Simulation summary

Calculations on O₆Rb₄SSe (P3m1) with DFT-PBEsol yield a static dielectric constant of 9.2.
With DFT-PBEsol, we obtain for NaLaSe2 (R-3m) (remark: without LO-TO splitting) a highest zone-center phonon frequency of 178 cm⁻¹.